DFT results

1. SrPdIn2 (Cmcm): r2SCAN formation energy from the elements -0.70 eV/atom
2. Ni2C6P2O9 (P-43m): r²SCAN+rVV10 density ρ 1.94 g cm⁻³, signed distance to the hull of all other phases (positive above) 454 meV/atom, E_coh per atom 5.62 eV/atom
3. Sb2F7 (101) (P21/m, #11): r²SCAN+rVV10 surface energy 0.22 J/m^2
4. Mg16S15Br (I-43m, #217): PBEsol shear modulus G 16 GPa, E-modulus 42 GPa
5. TaPt3 (10-10) (P63/mmc, #194): r2SCAN work function Φ 5.17 eV
6. Ni2Si3 (P63/mmc), interstitial S: r2SCAN (remark: with one Si atom pushed out of its site, with the framework broken) interstitial sulfur binding energy -1.54 eV
7. Na2TiP2 (Ibam): HSE06 theoretical band gap 0.90 eV
8. Sb2TeS2 (R3m, #160): optB86b-vdW barrier height for layer gliding 3.37 meV Å⁻²
9. Cu7Al3 (C2/m): r2SCAN shear modulus G 46 GPa, E-modulus 124 GPa
10. SrAg2GeSe4 (001) (I222, #23): r2SCAN surface energy 0.35 J/m^2
11. LiZnVO4 (lithium zinc vanadate) (R3, #146): r²SCAN+U bulk modulus 74 GPa
12. Nb5GaSb2 (100) (I4/mcm, #140): r2SCAN surface energy 1.76 J/m^2